DFT results

Task: estimate the r2SCAN meta-GGA result for TiZr<sub>2</sub>Pb<sub>2</sub>BaO<sub>9</sub> (P3m1, No. 156) (remark: doubtful: it includes the strain energy of another functional's geometry).
Answer: excess enthalpy over a mechanical mixture of P3m1 Pb<sub>3</sub>Zr<sub>2</sub>TiO<sub>9</sub> and P3m1 Ba<sub>3</sub>Zr<sub>2</sub>TiO<sub>9</sub> 9.683 meV/atom